Calculated properties

PBEsol predicts that monoclinic Ca2Zn2AsPH2 (No. 8) has a cell volume per atom of 16.8 Å3/atom.

r2SCAN predicts that AcLaTl2Te2Se2 (P2/m) has a cell volume per atom of 36.9 Å3/atom.

PBEsol predicts that silver replacing platinum in tetragonal Fe2Co2PtNi7 (No. 123) (1 in every 4 substituted) has a substitutional energy of 0.92 eV.

HSE06 gives a neutral Au vacancy (12-fold site) in Au6Cu (P4/mmm) (28-atom cell, Cu-rich) (remark: doubtful: it includes the strain energy of another functional's geometry) a formation energy E_f of 0.56 eV.

rVV10 predicts that a free-standing 2D crystal of monoclinic CuAsF5 (No. 15) (2-layer stack) (remark: not the ground state) has a hole eff. mass (directional harmonic avg.) of 1.578 m_e and a maximum site-projected spin moment of 0.726 μ_B.

r2SCAN predicts that the (001) surface of AuZn (P213) (10.0 Å film) has a surface energy γ of 0.87 J/m^2.

r2SCAN gives a neutral hafnium-site vacancy in tetragonal HfZrNb2Sn2 (No. 107) (cell size N_atoms = 30) an avg. 1NN radial relaxation around the defect (+ outward, − inward) of -0.131 Å and a maximum host-atom displacement Δr_max of 0.160 Å.

PBEsol gives the (100) surface of FeCo8 (I4/mmm) (7.4 Å film) a calculated E_gap of 0.00 eV.

r2SCAN predicts that a neutral Sc vacancy (site 1 of 2) in Sc4In3N7 (Immm) (28-atom cell, from the pure elements) has a formation energy E_f of 10.01 eV.

HSE06 predicts that titanium replacing zirconium (site 3 of 3) in rhombohedral ordered Hf0.375Zr0.625N (No. 166) (1 in every 10 substituted) has a D(E) averaged from about 0.4 eV below to about 0.4 eV above E_F of 0.269 states/eV per atom.

r2SCAN predicts that antimony replacing platinum in orthorhombic PtTe5 (No. 65) (1 in every 6 substituted) (remark: doubtful) has a substitutional energy of 1.12 eV.

LDA gives rhombohedral Y2CI2 (No. 166) a calculated max. energy gap near E_F of 0.379 eV and a calculated occupied-unoccupied gap of 0.379 eV.

PET-MAD-S 1.6 (machine-learned potential) gives orthorhombic SrAu2SnSe4 (No. 23) an E_f of -0.76 eV/atom.

PBEsol gives the (001) facet of monoclinic Fe2Pt2Ni5 (No. 12) (t_film = 6.2 Å) a surface energy γ of 1.89 J/m^2.

WC predicts that the (110) facet of tetragonal CdCN2 (No. 122) (t_film = 10.3 Å) has a surface energy γ of 0.30 J/m^2.

r2SCAN predicts that rhodium replacing silicon in B20 NiSi (1 in every 16 substituted) has a substitutional energy of -1.99 eV.

optB88-vdW predicts that a neutral Au vacancy (site 2 of 2) in PdAu2In (I-4m2) (32-atom cell, from the pure elements) (remark: doubtful: it includes the strain energy of another functional's geometry) has a formation energy E_f of 0.11 eV.

v2-sregTM predicts that the (110) facet of tetragonal Ir2PdGa3 (No. 123) (t_film = 6.2 Å) has a calculated E_gap of 0.00 eV.

HSE06 gives Co substituting for Ni in MoPtNi4 (F-43m) (1 in 16) a substitutional energy of 0.62 eV.

HSE06 gives a neutral aluminum self-interstitial in orthorhombic YGa4Al (No. 51) (cell size N_atoms = 48) a D(E) averaged from about 0.4 eV below to about 0.4 eV above E_F of 0.301 states/eV per atom.

MACE-MPA-0 (machine-learned potential) gives orthorhombic WMo2NbC4 (No. 44) a cell volume per atom of 10.6 Å3/atom.

HSE06 predicts that the (10-10) facet of beta-Nb2C (t_film = 10.9 Å) (remark: doubtful: it includes the strain energy of another functional's geometry) has a surface energy γ of 3.19 J/m^2.

optB86b-vdW gives orthorhombic Ga2Al3As3Sb2 (No. 44) (remark: doubtful: it includes the strain energy of another functional's geometry) an E_f of -0.27 eV/atom.

r2SCAN+SOC gives the (100) facet of tetragonal HfRhPtIn (No. 119) (t_film = 8.4 Å) a D(E) averaged from about 0.2 eV below to about 0.2 eV above E_F of 0.580 states/eV per atom.

HSE06 predicts that the (100) surface of Ge2STe (P21/m) (5.8 Å film) (remark: doubtful: the cell's symmetry or starting geometry may have kept it from a lower structure) has an ionisation energy of 4.55 eV.

HSE06 gives the (10-11) surface of NiAl6 (R-3) (13.8 Å film) a D(E) averaged from about 0.2 eV below to about 0.2 eV above E_F of 0.299 states/eV per atom.

PBEsol gives the (100) facet of tetragonal Rh3CuGa4 (No. 139) (t_film = 4.0 Å) a D(E) averaged from about 0.2 eV below to about 0.2 eV above E_F of 0.561 states/eV per atom.

r2SCAN+rVV10+SOC gives the (11-20) surface of HfTi3As2P2 (P3m1) (8.9 Å film) a work function φ of 4.27 eV.

PET-OMAD-S (machine-learned potential) gives monoclinic PdAu2Cu2Zn2 (No. 12) a softest optical mode frequency at q = 0 (negative if unstable) of 65.78 cm-1.

PBEsol gives the (101) facet of tetragonal V5WRu4 (No. 123) (t_film = 11.7 Å) a surface energy γ of 3.21 J/m^2.

PBEsol gives the (001) facet of monoclinic Mg5YAg6 (No. 10) (t_film = 14.2 Å) a calculated E_gap of 0.00 eV.

AM05 gives B20 PtAl a D(E) averaged from about 0.4 eV below to about 0.4 eV above E_F of 0.242 states/eV per atom.